HSE06 + SOC gives AgCd$_2$GaO$_4$ in I$\bar{4}$2m, #121 a S$_a$ (undoped, 600 K) of -670 uV/K, a S$_a$ (undoped, 900 K) of -445 uV/K, an intrinsic Seebeck coefficient along the c axis at 600 K of -859 uV/K and an intrinsic Seebeck coefficient along the c axis at 900 K of -570 uV/K.
r2SCAN meta-GGA gives PbTiO4 in I41md (remark: has imaginary modes) a phonon ω$_{min}$ (imaginary modes negative) of -57 cm^-1 and an upper limit of the phonon spectrum of 734 cm^-1.